Q: What does DD-RSH-CAM with spin-orbit coupling give for Ga2BeGeN4 (Pmn2_1)?
A: The computed excess of the least direct gap over the band gap by DD-RSH-CAM is 0.00 eV.

Task: estimate the DD-RSH-CAM with spin-orbit coupling result for LiAg2SbS4 (I-4).
Answer: computed excess of the least direct gap over the band gap by DD-RSH-CAM 0.00 eV

Q: What does DD-RSH-CAM give for AlTm3O6 (Cmc2_1) (remark: 4f levels left out)?
A: The computed excess of the least direct gap over the band gap by DD-RSH-CAM is 0.13 eV.

Task: estimate the DD-RSH-CAM with spin-orbit coupling result for SnZn2SiP4 (I-4).
Answer: computed excess of the least direct gap over the band gap by DD-RSH-CAM 0.16 eV

Task: estimate the DD-RSH-CAM with spin-orbit coupling result for reidite (ZrSiO4) (I41/a).
Answer: computed excess of the least direct gap over the band gap by DD-RSH-CAM 0.11 eV

Q: What does DD-RSH-CAM give for B10O9N4 (Amm2)?
A: The computed excess of the least direct gap over the band gap by DD-RSH-CAM is 0.00 eV.

Q: What does DD-RSH-CAM with spin-orbit coupling give for HfRb2GeO5 (Cmcm)?
A: The computed excess of the least direct gap over the band gap by DD-RSH-CAM is 0.12 eV.

Q: What does DD-RSH-CAM give for Si2P2H7 (P-1)?
A: The computed excess of the least direct gap over the band gap by DD-RSH-CAM is 0.41 eV.

Task: estimate the DD-RSH-CAM with spin-orbit coupling result for Cu2CaSe2 (P-3m1).
Answer: computed excess of the least direct gap over the band gap by DD-RSH-CAM 0.00 eV

Q: What does DD-RSH-CAM with spin-orbit coupling give for Yb2ScTaO6 (R3)?
A: The computed excess of the least direct gap over the band gap by DD-RSH-CAM is 0.02 eV.

Q: What does DD-RSH-CAM with spin-orbit coupling give for Zr6O11 (Pmm2)?
A: The computed excess of the least direct gap over the band gap by DD-RSH-CAM is 0.49 eV.

Task: estimate the DD-RSH-CAM with spin-orbit coupling result for tin difluoride (SnF2) (Pbcn).
Answer: computed excess of the least direct gap over the band gap by DD-RSH-CAM 0.45 eV

Q: What does DD-RSH-CAM with spin-orbit coupling give for Al3Li2NaSb2Te2Br2 (Pmc2_1)?
A: The computed excess of the least direct gap over the band gap by DD-RSH-CAM is 0.04 eV.

Q: What does DD-RSH-CAM with spin-orbit coupling give for LuBeAlO4 (Pnma)?
A: The computed excess of the least direct gap over the band gap by DD-RSH-CAM is 0.00 eV.

Task: estimate the DD-RSH-CAM with spin-orbit coupling result for Al2GaInTe6 (P1).
Answer: computed excess of the least direct gap over the band gap by DD-RSH-CAM 0.18 eV

Task: estimate the DD-RSH-CAM with spin-orbit coupling result for GeOsSe (Pmn2_1).
Answer: computed excess of the least direct gap over the band gap by DD-RSH-CAM 0.28 eV